DFT results

| Formula | Symmetry | System | Method | E_f (5 nm NP, from slabs relaxed by MLIP, not DFT) [eV atom⁻¹] |
|---|---|---|---|---|
| rhombohedral LaGaO3 | R-3c | - | r2SCAN, with faces that a learned potential relaxed and DFT didn't | -2.828 |
| tetragonal AlMg₂CuSe₄ | I4̄2m | - | PBEsol, with faces that a learned potential relaxed and DFT didn't | -0.768 |
| trigonal Hf₇In₂N₈ | P3̄m1 | - | r2SCAN, with faces that a learned potential relaxed and DFT didn't | -1.468 |
| tetragonal La₃KTeSe₂ | P4/nmm | - | r2SCAN+rVV10, with faces that a learned potential relaxed and DFT didn't | -1.657 |
| cubic Mo₅O₁₂ | P2₁3 | - | r2SCAN+U, with faces that a learned potential relaxed and DFT didn't | -1.852 |
| Zr5In4 | P4/mmm | - | r2SCAN, with faces that a learned potential relaxed and DFT didn't | -0.098 |
| spinel Ti₃MgLi₂O₈ | - | - | PBEsol, with faces that a learned potential relaxed and DFT didn't | -2.803 |
| tetragonal ordered Ge₀.₂Si₀.₈P | P4₂/m | - | r2SCAN, with faces that a learned potential relaxed and DFT didn't | 0.006 |
| V2O3 | P2/c | - | r2SCAN, with faces that a learned potential relaxed and DFT didn't | -2.462 |
| tetragonal magnesium indium telluride | I4̄ | - | PBEsol, with faces that a learned potential relaxed and DFT didn't | -0.286 |
| monoclinic Si₄N₅ | C2/m | - | r2SCAN, with faces that a learned potential relaxed and DFT didn't | -0.964 |
| tetragonal CdCu₂GeO₄ | I4̄2m | face: (0 0 1) | r2SCAN, with faces that a learned potential relaxed and DFT didn't | -0.982 |
| monoclinic Ta₂₇Se₈S₄ | C2/m | - | r2SCAN, with faces that a learned potential relaxed and DFT didn't | -0.321 |
| orthorhombic iron(III) oxyfluoride | Pnma | - | r2SCAN+U, with faces that a learned potential relaxed and DFT didn't | -2.009 |
| tetragonal BeRbP | P4/nmm | - | r2SCAN+rVV10, with faces that a learned potential relaxed and DFT didn't | -0.416 |
| RbSi2O3(AsO4) | P42/m | - | r2SCAN+rVV10, with faces that a learned potential relaxed and DFT didn't | -2.292 |
| 1T-palladium ditelluride | - | - | rev-vdW-DF2, with faces that a learned potential relaxed and DFT didn't | -0.215 |